AlN, gallium–vacancy complex (Ga_Al–V_Al), total magnetization (μB): 2 for q = +1, 3 for q = 0 by DFT-r2SCAN (remark: may be a broken-symmetry spin state; this method missed its lab check) → (+1/0) CTL above the VBM 0.34 eV, (+1/0) CTL below the CBM 4.57 eV
zinc-blende InP (F-43m), P on In's site next to Si on In's site, charge +1, atom: Si with 4 P at 2.20 to 2.31 Å, part of the defect by HSE06 ΔSCF on r2SCAN geometries (remark: such values missed their lab check; one k-point can split like atoms by about 0.3 eV; the frozen core may make Si's shifts 10 to 20% too large) → Si 2p core-level shift with respect to Si_In in the +1 charge state -0.53 eV
gaseous Al(OH)3, name: trihydroxoaluminium by G0W0@ωB97X-D3(BJ)//ωB97X-D3(BJ) → negative of the energy of occupied level 1 relative to vacuum, counted from the highest, degenerate levels grouped 12.2 eV
reaction of 5 Ti(N(CH₃)₂)4 with 3 SiH₃CH₃, both gaseous, to give solid Ti₅Si₃ plus 20 CH₃NCH₂, 13 H₂ and 3 CH₄ in the gas phase by ωB97M(2) with measured sublimation enthalpies and rev-vdW-DF2's formation energy of the solid (remark: the same calculation in ωB97M-V missed its lab check) → reaction enthalpy at 298 K 21.57 eV
4H-SiC (P6₃mc, No. 186), carbon–nitrogen complex (C_Si–N_C), 4H polytype, charge -1, on the Si site with 4 C at 1.88 to 1.89 Å and the C site with 4 Si at 1.88 to 1.90 Å, atom: N with 3 Si at 1.77 Å, part of the defect by r2SCAN ΔSCF (remark: such values missed their lab check) → N 1s core-level shift with respect to N_C in the +1 charge state -2.36 eV, N 1s BE shift due to initial-state effects, relative to the N-on-C defect at q = +1 -2.65 eV, final-state contribution to the N 1s core-level shift relative to N on the C site in charge state +1 0.29 eV
O-vacancy defect near the interface between Si₄O₅N₂ and Si(001), 4.7 Å into the amorphous Si4O5N2 from interface 1, total charge 0, reaction: among the atoms of Si-Si + HF, a step that breaks F-H and forms Si-H and Si-F by DFT-r2SCAN (remark: one path at one site in one model; the start is hardly a minimum; may include a change elsewhere in the stack; the reactants have a lower arrangement; not checked against measurements) → energy of the initial state with respect to the neutral site plus free HF 0.22 eV
BAs (F-43m, No. 216), APB on (112), two-boundary supercell (inequivalent boundaries), periodic length 30 Å by TASK on r2SCAN geometries (remark: not checked against measurements) → calculated band gap of the perfect crystal 1.590 eV
MgO, rhenium replacing magnesium (Re_Mg), ground-state configuration in each charge state by DD-r2SCAN (remark: the supercell may bias an open shell's anisotropy; not checked against measurements) → minimum principal component of the elastic dipole tensor for q = 0 (positive = expansive) 3.6 eV, intermediate eigenvalue of the elastic dipole tensor in charge state 0 (positive for lattice expansion) 3.6 eV, highest principal component of the elastic dipole tensor, P_max (charge state 0, positive for expansion of the host) 5.7 eV
the reaction N2H4* → NH2NH* + H* on Mo(110) precovered with 6.2 I per nm², 1.12 nm² cell by r2SCAN+rVV10//rev-vdW-DF2 (remark: the same calculation in rev-vdW-DF2 missed its lab check on clean surfaces' barriers; any barrier to entering the layer is left out) → transition-state energy referenced to the vapour-phase reactant -0.41 eV
freestanding (010)-oriented antipolar Pbca Hf₀.₅Zr₀.₅O₂ thin film with a thickness of 6 cation layers, indices in the a, b, c = 10.0, 5.2, 5.1 Å setting, Hf/Zr alternating plane by plane, after adsorption of 5 H₂O per side per 51 Å² cell by one-shot HSE06 on r2SCAN+rVV10 orbitals and geometries (remark: the same calculation in r2SCAN+rVV10 missed its lab check; the bare film is only metastable) → mean H₂O uptake energy per molecule, relative to the adsorbate-free film (negative if downhill) -1.132 eV
zircon-type HfSiO₄, silicon–hydrogen complex (Si_Hf–Hᵢ), ground-state configuration in each charge state by DFT-HSE06 (remark: not checked against measurements) → relaxation volume in charge state +1 with the Fermi level at the valence band maximum -5.3 Å³, relaxation volume in charge state +1 with the Fermi level at the conduction band minimum -1.3 Å³, ∂E^f/∂ε_biax, (001) plane, tensile ε > 0, q = +1, EF = VBM 278 meV/%, strain derivative of the defect formation energy for uniaxial stress along [100] (tensile strain positive), charge state +1, EF at the VBM, minimum over defect orientations 53 meV/%, formation energy change per unit tensile strain under [100] uniaxial stress, highest value over orientations, q = +1, EF at the valence band maximum 212 meV/%
fluorite CaF₂, oxygen–oxygen complex (O_F–O_F), charge 0, D2h symmetry, local vibrational mode: the 2nd highest of 3 by DFT-r2SCAN → mode kinetic energy fraction on one of the two defect O atoms 0.36, fraction of the mode's kinetic energy on the other of the two defect O atoms 0.32, kinetic energy distribution (KED) fraction for one calcium atom 2.24 Å from the defect's oxygen 0.10, kinetic energy distribution (KED) fraction for one calcium atom 2.25 Å from the defect's oxygen 0.10, angle between ⟨110⟩ and the displacement of one of the two O atoms in the defect 0 degrees